Formula & Space group & Case & Theory & Remark & Result \\
\hline
InGaZnO$_{4}$ & - & PKA on the O sublattice, layered Ga/Zn-ordered structure (b < a < c), 1 Ga + 3 In bonded neighbours, 182-atom box, T = 0 K, kick [-1 0.49 -0.37], 60° off the nearest bond direction, miss distance 0.8 Å to the Zn atom 3.7 Å ahead, single 20.6 eV run & r2SCAN molecular dynamics & may be off, as a trajectory didn't conserve energy well & PKA displacement at t = 2.85 fs 0.45 Å; PKA displacement at t = 4.29 fs 0.67 Å; PKA displacement at t = 5.74 fs 0.88 Å; PKA displacement at t = 8.75 fs 1.30 Å; PKA displacement at t = 12.84 fs 1.82 Å; PKA displacement at t = 18.42 fs 2.44 Å \\
In$_{2}$O$_{3}$ (amorphous) & - & O atom (bonded to 3 In; 3.31 Å from the defect) at interstitial H (charge -1; as a hydroxyl; nearest metals In at 2.5 Å, In at 2.6 Å, In at 2.7 Å, In at 2.9 Å and In at 3.0 Å) & r2SCAN & such values missed their lab check; a learned potential made the glass; it may ionize in a larger cell; metals trap two of the electrons, and in HSE06 such forms are almost never as stable as charge +1 & C_Q(¹⁷O) 3.85 MHz; quadrupolar asymmetry parameter η$_{Q}$ 0.63 \\
α-Al$_{2}$O$_{3}$ & R-3c & carbon on the aluminum site (C$_{Al}$), M$_{tot}$ = 0 μ_B at q = +1, M$_{tot}$ = 1 μ_B at q = 0 & r2SCAN & - & configuration coordinate displacement ΔQ for the +1/0 transition 1.53 amu^½ Å; peak atomic displacement for the +1/0 charge-state pair 0.21 Å \\
single gold adatom at a close-packed step of Nb(110) & - & - & transition-state theory on r2SCAN+rVV10 with PBEsol's prefactor & this method missed its lab check on barriers; the program warned about an electronic state; the slab's magnetism may be an artefact & single-path hop rate of a step-attached adatom along the step foot at 25 °C 220000 s⁻¹; single-path hop rate of a step-attached adatom along the step foot at 100 °C 5.2e+06 s⁻¹; single-path hop rate of a step-attached adatom along the step foot at 250 °C 1.9e+08 s⁻¹; single-path hop rate of a step-attached adatom along the step foot at 400 °C 1.4e+09 s⁻¹ \\
an SnS-type monolayer of Sn2SSe (Sn and S above, Sn and Se below) & - & relaxed from a polar start & HSE06 on r2SCAN+rVV10 geometries & not checked against measurements & calculated energy band gap 1.81 eV \\
α-cristobalite SiO2(101) with 4.9 single silanols per nm² & - & intact adsorbed GaMe, coverage 0.61 per nm² & r2SCAN on r2SCAN+rVV10 geometries & at best metastable, as a reacted form is lower & adsorbate-induced vacuum level shift relative to the adsorbate-free surface 0.00 eV \\
O_C defect near the polar-face SiO$_{2}$/4H-SiC interface & - & 0.5 Å deep in 4H-SiC from interface 1, SiO$_{2}$ on the (0001) Si face, 4-fold Si-coordinated site & TASK & one site in one model; its depth differs with its charge; the same calculation in HSE06 missed its lab check & spacing of the (q/q−1) and (q+1/q) charge transition levels, U_eff = ε(q/q−1) − ε(q+1/q), at q = +1 0.59 eV \\
monoclinic ZrO$_{2}$ & P2$_{1}$/c & ruthenium on the zirconium site (Ru$_{Zr}$), charge +2, spin 1, about C1 symmetry, nucleus: O with 1 Ru at 1.90 Å and 2 Zr at 2.21 to 2.22 Å, 1.9 Å from the atom with the most spin & PBEsol on HSE06 geometries & the ground state is unsure & Fermi contact hyperfine coupling a$_{iso}$ of ¹⁷O -3.63 MHz; anisotropic ¹⁷O hyperfine coupling constant b (A∥ = a + 2b) -12.3 MHz; ¹⁷O quadrupole coupling constant -5.77 MHz; integrated spin magnetization in the atom's Voronoi volume 0.231 electrons \\